DFT results

## clean (0001) facet of α-phase Al2O3, ordered monolayer of the amine C4H11N (R-NH2 → RNH2*, R = butyl)
optB88-vdW on rev-vdW-DF2 geometries results
remark: not checked against measurements; a small difference, which magnifies errors
reaction energy per added molecule (on going from 2.56 to 3.41 per nm², negative if favourable): -1.7 eV
reaction energy per added molecule (on going from 3.41 to 5.11 per nm², negative if favourable): -1.4 eV

## amorphous HfO2 with 6.7 OH/nm², inhibitor layer of trichloro(propyl)silane (bound by Si(nPr)Cl3 + H* → SiC3H7Cl2* + HCl), surface cell area 1.19 nm²
rev-vdW-DF2//r2SCAN+rVV10 results
remark: r2SCAN+rVV10 missed its lab check on layers' densities and losses; one patch of a glass that a learned potential made
reaction energy per added molecule (from 0 to 0.8 per nm²): -0.87 eV
reaction energy per added molecule (from 0.8 to 1.7 per nm²): -0.68 eV
reaction energy per added molecule (from 1.7 to 2.5 per nm²): -0.42 eV
reaction energy per added molecule (from 2.5 to 3.3 per nm²): -0.01 eV

## pristine (101) face of TiO2 in the anatase structure, ordered monolayer of the carboxylic acid C5H10O2 (R-COOH → RCOO* + H*, R = butyl, H* on a surface anion)
r2SCAN+rVV10 on rev-vdW-DF2 geometries results
remark: not checked against measurements; a small difference, which magnifies errors; at one density or more, protons moved, so the layer isn't quite the equation's product
reaction energy per added molecule (on going from 3.45 to 5.17 per nm², negative if favourable): -1.4 eV

## amorphous SiO2 with 4.1 OH/nm², inhibitor layer of (tert-butyl)(dimethylamino)dimethylsilane (bound by SiMe2(tBu)(NMe2) + H* → SiC6H15* + C2H7N), surface cell area 1.45 nm²
r2SCAN+rVV10 results
remark: this method missed its lab check on layers' densities and losses; one patch of a glass that a learned potential made; the slab has a lower form
reaction energy per added molecule (from 0 to 0.7 per nm²): -1.19 eV
reaction energy per added molecule (from 0.7 to 1.4 per nm²): -1.04 eV
reaction energy per added molecule (from 1.4 to 2.1 per nm²): -0.75 eV
reaction energy per added molecule (from 2.1 to 2.8 per nm²): -0.14 eV

## clean copper (111) surface, inhibitor layer of ethanol (bound by EtOH → C2H5O* + ½ H2), surface cell area 1.48 nm²
r2SCAN+rVV10 results
remark: this method missed its lab check on layers' densities and losses
reaction energy per added molecule (from 0 to 0.7 per nm²): -0.61 eV
reaction energy per added molecule (from 0.7 to 1.3 per nm²): -0.58 eV
reaction energy per added molecule (from 1.3 to 2 per nm²): -0.57 eV
reaction energy per added molecule (from 2 to 2.7 per nm²): -0.48 eV
reaction energy per added molecule (from 2.7 to 3.4 per nm²): -0.45 eV
reaction energy per added molecule (from 3.4 to 4 per nm²): -0.47 eV

## TiN (100), bare, inhibitor layer of 3-hexyne (bound by hexyne → C6H9* + ½ H2), surface cell area 1.78 nm²
RPBE//r2SCAN+rVV10 results
remark: r2SCAN+rVV10 missed its lab check on layers' densities and losses; its electronic state is in doubt
reaction energy per added molecule (from 0 to 0.6 per nm²): 0.43 eV
reaction energy per added molecule (from 0.6 to 1.1 per nm²): 0.58 eV
reaction energy per added molecule (from 1.1 to 1.7 per nm²): 0.65 eV
reaction energy per added molecule (from 1.7 to 2.2 per nm²): 0.73 eV
reaction energy per added molecule (from 2.2 to 2.8 per nm²): 1.74 eV
reaction energy per added molecule (from 2.8 to 3.4 per nm²): 2.61 eV